According to r2SCAN, an O atom (bonded to 1 In, 1 Ga and 2 Zn; 3.89 Å from the defect) at an O vacancy (charge +2; the missing O was bonded to 2 Ga and 1 Zn; nearest metals Ga at 2.1 Å, Zn at 2.2 Å, Ga at 2.6 Å, Zn at 3.0 Å and In at 3.2 Å) in InGaZnO4 with an amorphous structure (remark: such values missed their lab check; a learned potential made the glass) has a ¹⁷O C_Q of 0.81 MHz and a quadrupolar asymmetry of 0.22.